* monoclinic hafnium oxide (P21/c), Zr-La pair (Zr_Hf–La_Hf), total magnetic moment 1 μB for q = 0 and 0 μB for q = -1: HSE06 mass-weighted displacement ΔQ between the charge states (0/-1) 3.57 amu^½ Å, largest displacement of an atom between the charge states (0/-1) 0.24 Å
* monoclinic ZrO2 (P21/c), Mg on Zr's site, net spin 1 μB at charge +1 and 0 μB at charge 0: DD-r²SCAN (remark: the same atoms are lower as another defect) mass-weighted displacement ΔQ between the charge states (+1/0) 2.44 amu^½ Å, largest displacement of an atom between the charge states (+1/0) 0.20 Å
* β-gallium oxide, vacancy-Ca pair (V_O–Ca_Ga), mean bond lengths 1.91 Å to the 3 Ga neighbours of the O site and 2.00 Å to the 6 O neighbours of the Ga site, net magnetization 1 μB at charge +2 and 0 μB at charge +1, metastable configuration of charge +2: r2SCAN (remark: one charge would lose its carrier to a band) mass-weighted displacement ΔQ between the charge states (+2/+1) 0.82 amu^½ Å, largest displacement of an atom between the charge states (+2/+1) 0.05 Å
* zinc blende gallium arsenide, vacancy-Zn pair (V_Ga–Zn_Ga), total magnetic moment 1 μB for q = -1 and 0 μB for q = -2: HISS (remark: the same atoms are lower as another defect; the spin is unsure; the pair isn't bound at some charges) mass-weighted displacement ΔQ between the charge states (-1/-2) 3.80 amu^½ Å, largest displacement of an atom between the charge states (-1/-2) 0.29 Å
* w-aluminum nitride, vacancy-Mg pair (V_Al–Mg_Al), total magnetic moment 2 μB for q = -2 and 1 μB for q = -3: HSE06 (remark: the pair isn't bound at some charges) mass-weighted displacement ΔQ between the charge states (-2/-3) 1.22 amu^½ Å, largest displacement of an atom between the charge states (-2/-3) 0.13 Å
* c-silicon, Sn-Se pair (Sn_Si–Se_Si), total magnetic moment 0 μB for q = +2 and 1 μB for q = +1: HSE06 mass-weighted displacement ΔQ between the charge states (+2/+1) 0.73 amu^½ Å, largest displacement of an atom between the charge states (+2/+1) 0.04 Å
* zinc-blende GaP (F-43m), Sb on Ga's site, net spin 0 μB at charge 0 and 1 μB at charge -1: HISS mass-weighted displacement ΔQ between the charge states (0/-1) 4.98 amu^½ Å, largest displacement of an atom between the charge states (0/-1) 0.41 Å
* 4H-SiC (P63mc), Si on C's site next to interstitial F, on the hexagonal site of C, net spin 0 μB at charge +1 and 1 μB at charge 0, in a metastable form at charge +1: HISS (remark: one charge is never the lowest (negative U)) mass-weighted displacement ΔQ between the charge states (+1/0) 5.60 amu^½ Å, largest displacement of an atom between the charge states (+1/0) 0.94 Å
* Ga vacancy near the interface of a HfO2 layer on a GaAs(110) substrate, d = 7.1 Å from interface 2 into GaAs, bottom (110) face of GaAs facing HfO2, 4-fold As coordination: HSE06 (remark: one site in one model; the defect moves or rebonds away from this site; this method missed its lab check; includes rebonding) mass-weighted displacement ΔQ between the charge states (+3/+1) 30.3 amu^½ Å
* bixbyite indium oxide, F in an interstitial position, total magnetic moment 1 μB for q = 0 and 0 μB for q = -1: HISS mass-weighted displacement ΔQ between the charge states (0/-1) 5.55 amu^½ Å, largest displacement of an atom between the charge states (0/-1) 0.65 Å
* alpha-Al2O3 (R-3c), In on Al's site, net spin 1 μB at charge +1 and 0 μB at charge 0: HSE06 mass-weighted displacement ΔQ between the charge states (+1/0) 1.48 amu^½ Å, largest displacement of an atom between the charge states (+1/0) 0.17 Å
* zinc blende SiGe, O-H pair (O_i–H_i), ordered compound, not a random alloy, M_tot(q = +1) = 0 μB, M_tot(q = 0) = 1 μB, q = 0 in a local, not global, energy minimum: DD-r²SCAN (remark: one charge is never the lowest (negative U); depends on the cell's size) mass-weighted displacement ΔQ between the charge states (+1/0) 0.96 amu^½ Å, largest displacement of an atom between the charge states (+1/0) 0.07 Å
* c-boron nitride, N on the B site, total magnetic moment 0 μB for q = +2 and 1 μB for q = +1: HISS mass-weighted displacement ΔQ between the charge states (+2/+1) 1.76 amu^½ Å, largest displacement of an atom between the charge states (+2/+1) 0.32 Å
* alpha-quartz silica (P3221), Hf-F pair (Hf_Si–F_O), overall spin moment 1 μB when the defect charge is 0, 0 μB when it is -1, metastable arrangement when it is -1: HSE06 (remark: it has rearranged away from the named sites; one charge is never the lowest (negative U)) mass-weighted displacement ΔQ between the charge states (0/-1) 4.55 amu^½ Å, largest displacement of an atom between the charge states (0/-1) 0.69 Å
* zincite (zinc oxide), H-N pair (H_i–N_O), overall spin moment 1 μB when the defect charge is +1, 0 μB when it is 0, metastable arrangement when it is +1: HISS mass-weighted displacement ΔQ between the charge states (+1/0) 6.43 amu^½ Å, largest displacement of an atom between the charge states (+1/0) 1.02 Å
* hexagonal La2O3 (P-3m1), C on O's site, net spin 0 μB at charge +6 and 1 μB at charge +5, in a metastable form at charge +6: r2SCAN (remark: one charge is never the lowest (negative U); an unsure charge correction) mass-weighted displacement ΔQ between the charge states (+6/+5) 3.18 amu^½ Å, largest displacement of an atom between the charge states (+6/+5) 0.38 Å
* N-vacancy defect near the interface between HfO2 and GaN(0001), 4.1 Å into GaN from interface 1, Ga-polarity (0001) face of GaN touching HfO2, 4 bonds to Ga: HSE06 (remark: one site in one model; this method missed its lab check) mass-weighted displacement ΔQ between the charge states (+3/+1) 7.9 amu^½ Å
* anatase (titanium dioxide), Ti monovacancy, overall spin moment 2 μB when the defect charge is 0, 1 μB when it is -1, metastable arrangement when it is 0: r2SCAN (remark: one charge is never the lowest (negative U)) mass-weighted displacement ΔQ between the charge states (0/-1) 8.42 amu^½ Å, largest displacement of an atom between the charge states (0/-1) 1.47 Å
* carbon (C) (Fd-3m), H-vacancy pair (H_i–V_C), total magnetic moment 1 μB for q = 0 and 2 μB for q = -1: HSE06 (remark: may be a broken-symmetry spin state) mass-weighted displacement ΔQ between the charge states (0/-1) 0.35 amu^½ Å, largest displacement of an atom between the charge states (0/-1) 0.05 Å
* wurtzite GaN (P63mc), Cd on Ga's site next to Zn on Ga's site, net spin 2 μB at charge 0 and 1 μB at charge -1: DD-r²SCAN mass-weighted displacement ΔQ between the charge states (0/-1) 1.50 amu^½ Å, largest displacement of an atom between the charge states (0/-1) 0.09 Å
* H interstitial near the amorphous SiO2/monolayer MoS2 interface, interface 2, 0.4 Å deep in monolayer MoS2, binds 1 O when in charge state +1 and 1 S when in charge state -1: HSE06+D3(BJ) (remark: one site in one model; includes a wider rearrangement of the stack; this method missed its lab check; includes rebonding) mass-weighted displacement ΔQ between the charge states (+1/-1) 6.8 amu^½ Å
* HfZrO4 (Pc), vacancy of O next to interstitial H, on the O site with 2 Hf + 1 Zr neighbours at a mean 2.11 Å, net spin 0 μB at charge +3 and 1 μB at charge +2: r2SCAN (remark: one charge is never the lowest (negative U); the pair isn't bound at some charges) mass-weighted displacement ΔQ between the charge states (+3/+2) 3.53 amu^½ Å, largest displacement of an atom between the charge states (+3/+2) 0.23 Å
* quartz-type germanium dioxide, O monovacancy, overall spin moment 1 μB when the defect charge is +1, 0 μB when it is 0, metastable arrangement when it is +1: r2SCAN (remark: one charge is never the lowest (negative U)) mass-weighted displacement ΔQ between the charge states (+1/0) 4.21 amu^½ Å, largest displacement of an atom between the charge states (+1/0) 0.30 Å
* sinoite (disilicon dinitride oxide), Mn on the Si site, total magnetic moment 4 μB for q = -1 and 5 μB for q = -2: DD-r²SCAN mass-weighted displacement ΔQ between the charge states (-1/-2) 2.12 amu^½ Å, largest displacement of an atom between the charge states (-1/-2) 0.23 Å